Simulation summary

crystal	symmetry	functional	formation energy per atom [eV per atom]
ZrNiAl-type YPdAl	-	DFT (r2SCAN)	-0.90
Li4 O7 Ta2	P4mm	DFT (r2SCAN)	-2.62
CsScO2	Cmce	DFT (r2SCAN)	-2.86
Lu1 O6 Sc3	C2/c	DFT-PBE	-3.43
F6 Na2 Ti1	P$\bar{3}$1c	DFT (r2SCAN)	-3.45
Fe2 Li5 N4	I222	DFT-PBE	-0.40
Ca1 Ni1 Sb1	F$\bar{4}$3m	DFT (r2SCAN)	-0.59
As1 Ir1 Te1	Pmn2$_1$	r²SCAN+D4	-0.49